Calculated properties

Task: estimate the r²SCAN+rVV10//rev-vdW-DF2 result for HCl on δ-Ni2Si(100) in the b < a < c setting, Ni-terminated, precovered with Cl (5.7 nm⁻²) (1.05 nm² cell) (remark: the same calculation in rev-vdW-DF2 missed its lab check on clean surfaces; an adsorbed state may be short-lived).
Answer: surface binding energy of the adsorbate, E_b (negative if bound) -0.91 eV

Task: estimate the RPBE-D3//r²SCAN+rVV10 result for Ti(OiPr)4 adsorbed on amorphous Al2O3 with 7.2 F per nm² (coverage 0.45 per nm², intact) (remark: not checked against measurements; one small patch, and a learned potential made the glass; the surface is metastable, as it has a lower form; a bond of the surface opens).
Answer: adsorption energy, negative when adsorption is favourable -2.03 eV

Task: estimate the rev-vdW-DF2//r²SCAN+rVV10 result for W(NtBu)2(NMe2)2 adsorbed on bare Si0.5Ge0.5(100), with buckled dimers (p(2×2)) (coverage 0.41 per nm², intact) (remark: the same calculation in r2SCAN+rVV10 missed its lab check; partly dissociated, with a bond stretched by over 18%; one random arrangement of the alloy).
Answer: adsorption energy, negative when adsorption is favourable -2.67 eV

Task: estimate the r²SCAN+rVV10//rev-vdW-DF2 result for MoO2Cl2 adsorbed on Si-terminated Mo3Si(110) precovered with 17.7 Si per nm² (1.35 nm² cell) (remark: the same calculation in rev-vdW-DF2 missed its lab check on clean surfaces; the surface itself rearranges; the layer rearranges into a higher form than its reference, and a lower one may exist; an adsorbed state may be short-lived; the search may have missed a lower arrangement of the layer).
Answer: surface binding energy of the adsorbate, E_b (negative if bound) -2.90 eV

Task: estimate the r²SCAN+rVV10 result for MeOH adsorbed on bare amorphous HfO2 (coverage 0.84 per nm², intact) (remark: not checked against measurements; one small patch, and a learned potential made the glass; at best metastable, as a reacted form is lower in r2SCAN+rVV10).
Answer: adsorption energy, negative when adsorption is favourable -1.83 eV

Q: What does r²SCAN+rVV10 give for MeOH adsorbed on GaN(10-10), with one NH2 on each top Ga and one H on each top N (coverage 1.01 per nm², intact) (remark: not checked against measurements)?
A: The adsorption energy, negative when adsorption is favourable is -0.68 eV.

Q: What does r²SCAN+rVV10//rev-vdW-DF2 give for Si2H6 adsorbed on Rh(111) precovered with 11.9 F per nm² (1.01 nm² cell) (remark: the same calculation in rev-vdW-DF2 missed its lab check on clean surfaces; an adsorbed state may be short-lived; it may split as it lands; the slab's lower magnetic state isn't used)?
A: The surface binding energy of the adsorbate, E_b (negative if bound) is -1.36 eV.

Task: estimate the optB88-vdW//rev-vdW-DF2 result for CO2 adsorbed on Si-terminated HfSi(210) (axes b < c < a) (remark: the same calculation in rev-vdW-DF2 missed its lab check).
Answer: surface binding energy of the adsorbate, E_b (negative if bound) -1.41 eV and formation energy w.r.t. H2O(g) + CH4(g) + H2(g) 0.47 eV

Task: estimate the ωB97M-V//r²SCAN+rVV10 result for HNMe2 adsorbed on fluorinated monoclinic ZrO2(001), with 7.5 bridging F per nm² (coverage 0.93 per nm², intact) (remark: not checked against measurements).
Answer: adsorption energy, negative when adsorption is favourable -1.73 eV

Task: estimate the RPBE-D3//r²SCAN+rVV10 result for ZnEt2 adsorbed on hydroxylated MgO(111), with 13.1 bridging OH per nm² (coverage 1.09 per nm², intact) (remark: not checked against measurements).
Answer: adsorption energy, negative when adsorption is favourable -0.81 eV

Task: estimate the optB88-vdW//rev-vdW-DF2 result for CH3CH(CH3)OH adsorbed on Ir(111) precovered with 1.9 hfac per nm² (1.61 nm² cell, hfac: hexafluoroacetylacetonate) (remark: the same calculation in rev-vdW-DF2 missed its lab check on clean surfaces).
Answer: surface binding energy of the adsorbate, E_b (negative if bound) -1.16 eV

Q: What does RPBE//rev-vdW-DF2 give for 1,3-CHD on Ru(0001) with 2.9 preadsorbed PF3 per nm² (1.02 nm² cell, chd: 1,3-cyclohexadiene) (remark: the same calculation in rev-vdW-DF2 missed its lab check on clean surfaces)?
A: The surface binding energy of the adsorbate, E_b (negative if bound) is -0.20 eV and the change in E_ads with respect to the pristine surface (positive = less strongly bound) is 0.52 eV.